{"compound": "In-Zn-O in the amorphous phase (In:Zn at. ratio 1:2)", "system": "O atom (bonded to 1 In and 3 Zn; 3.95 Å from the defect) at interstitial H (charge -1; as a hydroxyl; nearest metals Zn at 2.7 Å, In at 2.7 Å, Zn at 2.8 Å, Zn at 3.1 Å and Zn at 3.1 Å)", "method": "LAK on r²SCAN geometries", "remark": "such values missed their lab check; a learned potential made the glass; it may ionize in a larger cell; metals trap two of the electrons, and in HSE06 such forms are almost never as stable as charge +1; includes a lasting rearrangement of the glass", "C_Q (e²qQ/h) of ¹⁷O [MHz]": -1.87}
{"compound": "In-Ga-O in the amorphous phase (In:Ga at. ratio 1:2)", "system": "O atom (bonded to 1 In and 2 Ga; 3.19 Å from the defect) at interstitial H (charge -1; as a hydroxyl; nearest metals Ga at 2.5 Å, In at 2.7 Å, Ga at 2.8 Å, Ga at 3.0 Å and In at 3.1 Å)", "method": "LAK on r²SCAN geometries", "remark": "such values missed their lab check; a learned potential made the glass; metals trap two of the electrons, and in HSE06 such forms are almost never as stable as charge +1", "C_Q (e²qQ/h) of ¹⁷O [MHz]": 4.23}
{"compound": "amorphous 2:1:3 indium-gallium-zinc oxide", "system": "O atom (bonded to 2 In and 2 Zn; 3.48 Å from the defect) at interstitial H (charge -1; as a hydroxyl; nearest metals Zn at 2.4 Å, Zn at 2.5 Å, Ga at 2.5 Å, In at 2.8 Å and Ga at 3.0 Å)", "method": "HSE06 on r²SCAN geometries", "remark": "such values missed their lab check; a learned potential made the glass; metals trap two of the electrons, and in HSE06 such forms are almost never as stable as charge +1; includes a lasting rearrangement of the glass", "C_Q (e²qQ/h) of ¹⁷O [MHz]": -4.11}
{"compound": "In-Ga-O in the amorphous phase (In:Ga at. ratio 1:5)", "system": "O atom (bonded to 3 Ga at 1.85 to 1.90 Å), pristine, quenched model 8", "method": "r²SCAN with semicore states", "remark": "such values missed their lab check; a learned potential made the glass", "C_Q (e²qQ/h) of ¹⁷O [MHz]": 5.35}
{"compound": "In-Ga-O in the amorphous phase (In:Ga at. ratio 3:1)", "system": "O atom (bonded to 3 In; 3.85 Å from the defect) at interstitial H (charge -1; as H on metal; nearest metals In at 1.8 Å, In at 2.1 Å, In at 2.3 Å, In at 2.8 Å and In at 3.5 Å)", "method": "HSE06 on r²SCAN geometries", "remark": "such values missed their lab check; a learned potential made the glass; usually not the lowest form at this charge", "C_Q (e²qQ/h) of ¹⁷O [MHz]": 5.35}
{"compound": "amorphous In-Ga-Zn oxide (In:Ga:Zn = 1:4:1)", "system": "O atom (bonded to 3 Ga; 2.32 Å from the defect) at interstitial H (charge -1; as H on metal; nearest metals Ga at 1.6 Å, Ga at 1.8 Å, Zn at 2.8 Å, Ga at 3.1 Å and In at 3.2 Å)", "method": "HSE06 on r²SCAN geometries", "remark": "such values missed their lab check; a learned potential made the glass; usually not the lowest form at this charge", "C_Q (e²qQ/h) of ¹⁷O [MHz]": 6.09}
{"compound": "amorphous In-Zn oxide (In:Zn = 1:1)", "system": "O atom (bonded to 3 In and 1 Zn; 3.73 Å from the defect) at interstitial H (charge -1; as a hydroxyl; nearest metals In at 2.5 Å, In at 2.7 Å, In at 2.8 Å, In at 2.8 Å and In at 3.1 Å)", "method": "HSE06 on r²SCAN geometries", "remark": "such values missed their lab check; a learned potential made the glass; it may ionize in a larger cell; metals trap two of the electrons, and in HSE06 such forms are almost never as stable as charge +1", "C_Q (e²qQ/h) of ¹⁷O [MHz]": 2.54}
{"compound": "In-Zn-O in the amorphous phase (In:Zn at. ratio 2:1)", "system": "O atom (bonded to 3 In; 2.92 Å from the defect) at interstitial H (charge -1; as a hydroxyl; nearest metals Zn at 2.4 Å, In at 2.5 Å, Zn at 2.6 Å, In at 2.8 Å and In at 3.1 Å)", "method": "r2SCAN", "remark": "such values missed their lab check; a learned potential made the glass; metals trap two of the electrons, and in HSE06 such forms are almost never as stable as charge +1; includes a lasting rearrangement of the glass; the sign means little, as η is near 1", "C_Q (e²qQ/h) of ¹⁷O [MHz]": 3.64, "asymmetry parameter η of the electric field gradient tensor": 0.96}